## NaNiO2 [Cmcm], spins alternating (110) planes
DFT (PBEsol) results
calculated band gap: 0.00 eV

## TiSi3O8 [C2, no. 5], cell parameters taken from GeSi3O8
MS2 results
calculated band gap: 4.81 eV

## double perovskite MoZnBa2O6, at a pressure of 4 GPa
DFT (PBE) results
calculated band gap: 2.26 eV

## Zn2Mg2Si4P3N5 [P1, no. 1], [100] axis strained by +2%, remaining dimensions unchanged
hybrid DFT (HSE06) results
calculated band gap: 2.82 eV

## 2H-WSe2, uniaxial strain ε = -1.6% along [1-100]
GW (G0W0 from PBE) results
calculated band gap: 1.23 eV
experiment: unstrained WSe2 (P63/mmc): band gap 1.2 eV (indirect)

## AlInO3 [C2/m, no. 12]
HSE06@PBE results
calculated band gap: 3.99 eV

## SrBa3O4 [Pm-3m, no. 221], under +1.5% shear between [110] and [001]
PBE0@PBE results
calculated band gap: 4.40 eV

## Cs2PbO3 [Cmc21], at 4 GPa
HSE06@PBE results
calculated band gap: 3.20 eV

## Mg6Cd2S5Se3 [P3m1, no. 156]
PBE0@PBE results
calculated band gap: 3.02 eV

## NbTaO5 [Pmn21, no. 31], (001) biaxial strain, ε = +1.5%
DFT (PBE) results
calculated band gap: 2.26 eV

## Zn4MgSe5 [R3m, no. 160], cell parameters taken from CdZn4Se5
DFT (PBEsol) results
calculated band gap: 1.27 eV

## LaRu3Si2 [P6/mmm], -1% biaxial strain in the (10-10) plane
PBE+SOC results
calculated band gap: 0.00 eV
experiment: unstrained LaRu3Si2 (phase not stated): band gap 0 eV (a metal, no gap)

## Sn2Ge2SeTe3, freestanding sheet, under an in-plane biaxial strain of +1.6%
HSE03 results
calculated band gap: 0.61 eV

## zinc-blende AlP [F-43m], -1.6% biaxial strain in the (001) plane
hybrid DFT (HSE06) results
calculated band gap: 2.22 eV
experiment: unstrained AlP (sphalerite, F-43m): band gap 2.5 eV (298 K)

## CoCrS2Cl2, sheet
DFT (PBEsol) results
calculated band gap: 0.00 eV

## Al2ZnO4 [Fd-3m, no. 227], cell parameters taken from CdAl2O4
PBEsol+U results
calculated band gap: 3.19 eV